Simulation summary

monoclinic zirconia [P2₁/c], Tc dopant on a Zr site, charge state +2, total spin 1/2, approximate point group C1
functional: r2SCAN on HSE06 geometries
net spin on all the O atoms: 0.20 electrons
net spin on all the Tc atoms: 0.78 electrons
net spin on all the Zr atoms: 0.02 electrons